First-principles data

Sb substituting for Si at the coincidence interface of Si-terminated NiSi2(111) with Si-terminated 3C-SiC(111), one solute atom per 1.13 nm², matched at 9:13 surface cells, rotated by 13.9°, SiC strained by 2.9% and 2.9% by r²SCAN (remark: not checked against measurements; an idealized interface, with no sites tried inside the SiC) => segregation energy at the most stable site, relative to a substitutional site in bulk NiSi2 (negative = favorable segregation) -0.93 eV